Calculated properties

compound, space group, system, functional, result, experiment
zinc-blende HgS, -, -, PET-OMat-S+D3(BJ) (machine-learned potential), G_Hill 16.86 GPa; E_Hill 45.99 GPa; elastic stiffness constant C11 68.06 GPa; elastic stiffness constant C12 50.22 GPa; elastic stiffness constant C44 25.79 GPa; Hill-averaged Poisson ratio 0.363, "C11 = 81.3 GPa (β, 300 K), C12 = 62.2 GPa (cubic), C44 = 26.4 GPa (cubic)"
Mo1 Nb1 Si4, Cmmm, -, PET-OMat-S (machine-learned potential), G_Hill 134.3 GPa; E_Hill 324.5 GPa, -
Al1 Ba2 O6 Ta1, Fm-3m, starting from the Fm-3m structure, DFT-PBEsol, G_Hill 104.6 GPa; E_Hill 261.9 GPa; elastic stiffness constant C11 275.1 GPa; elastic stiffness constant C12 126.1 GPa; elastic stiffness constant C44 131.4 GPa, -
Hf1 Si6 Ta2, C222, -, MACE-MPA-0 (machine-learned potential), G_Hill 131.2 GPa; E_Hill 327.3 GPa, -
diamond cubic Si, Fd-3m, -, DFT-PBEsol, G_Hill 61.23 GPa; E_Hill 150.8 GPa; elastic stiffness constant C11 156.2 GPa; elastic stiffness constant C12 62.36 GPa; elastic stiffness constant C44 73.18 GPa, "shear modulus = 66.7 GPa (298 K, Voigt-Reuss-Hill average), Young's modulus = 163 GPa, C11 = 167.72 GPa, C12 = 64 GPa (cubic, single crystal, 298 K, adiabatic), C44 = 79.6 GPa (diamond, single crystal, pure)"
B2 AlRh, -, lattice parameters set to FeRh values, MACE-MPA-0 (machine-learned potential), G_Hill 96.62 GPa; E_Hill 247.0 GPa; elastic stiffness constant C11 291.2 GPa; elastic stiffness constant C12 132.9 GPa; elastic stiffness constant C44 110.4 GPa; Hill-averaged Poisson ratio 0.278, -
Ta2TiCrO8, Imm2, -, PET-OMat-S (machine-learned potential), G_Hill 88.82 GPa; E_Hill 229.5 GPa, -
Cd2 Cu1 O4 Zn1, P3m1, -, PET-OMat-S (machine-learned potential), G_Hill 19.67 GPa; E_Hill 55.39 GPa; elastic stiffness constant C11 126.6 GPa; elastic stiffness constant C12 83.50 GPa; elastic stiffness constant C13 83.89 GPa; elastic stiffness constant C33 152.4 GPa, -